DFT results

An excess electron self-trapped as a small polaron in Ta₂RuPtSn₂ (space group I4̄2d) was studied in r²SCAN (remark: no self-trapped carrier was found), where its polaron stabilization energy equals 0.00 eV. A self-trapped hole polaron in ZnMo₂O₇ (space group P2₁) was studied in r²SCAN, where its polaron stabilization energy equals 0.77 eV, its level position above the VBM equals 2.35 eV and its strain energy of the distorted lattice equals 1.58 eV. An excess electron self-trapped as a small polaron in Te₂SO₇ (space group Pmn2₁) was studied in r2SCAN+rVV10, where its polaron stabilization energy equals 1.20 eV, its trap level below the conduction band edge equals 3.36 eV, its strain energy of the distorted lattice equals 2.16 eV and its hopping barrier equals 0.44 eV. Within r²SCAN, a self-trapped hole polaron in clinopyroxene ZnSiO₃ (space group C2/c) is found to have a polaron stabilization energy of 0.60 eV, a level position above the VBM of 1.96 eV, a strain energy of the distorted lattice of 1.36 eV and a hopping barrier of 0.19 eV. Within r²SCAN, an excess electron self-trapped as a small polaron in CsBiF₆ (space group R3̄) is found to have a polaron stabilization energy of 1.08 eV, a trap level below the conduction band edge of 2.42 eV and a strain energy of the distorted lattice of 1.34 eV. Within r²SCAN, an excess electron self-trapped as a small polaron in sodalite-type Mg₄P₆N₁₂S is found to have a polaron stabilization energy of 0.05 eV, a trap level below the conduction band edge of 2.62 eV, a strain energy of the distorted lattice of 2.57 eV and a hopping barrier of 0.05 eV. A self-trapped hole polaron in ordered Sc₀.₂₅Al₀.₇₅N (space group Cm) was studied in r²SCAN, where its polaron stabilization energy equals 0.29 eV, its level position above the VBM equals 0.84 eV, its strain energy of the distorted lattice equals 0.55 eV and its hopping barrier equals 0.10 eV. Within r2SCAN+rVV10, a self-trapped electron in Na3NdSc2Te6 (space group C2/m) (remark: no self-trapped carrier was found) is found to have a polaron stabilization energy of 0.00 eV. Within r²SCAN, an excess electron self-trapped as a small polaron in Ba₂HfTiO₆ (space group P4mm) is found to have a polaron stabilization energy of 0.19 eV, a trap level below the conduction band edge of 0.89 eV and a strain energy of the distorted lattice of 0.70 eV. Within r2SCAN+rVV10, an excess electron self-trapped as a small polaron in Hg₂As₃Br (space group C2/c) (remark: no self-trapped carrier was found) is found to have a polaron stabilization energy of 0.00 eV. Within r2SCAN+rVV10, an excess electron self-trapped as a small polaron in Li₂In₂SiSe₆ (space group Cc) (remark: no self-trapped carrier was found) is found to have a polaron stabilization energy of 0.00 eV. An excess electron self-trapped as a small polaron in CuHg₂AlTe₄ (space group Pmn2₁) was studied in r2SCAN+rVV10 (remark: no self-trapped carrier was found), where its polaron stabilization energy equals 0.00 eV.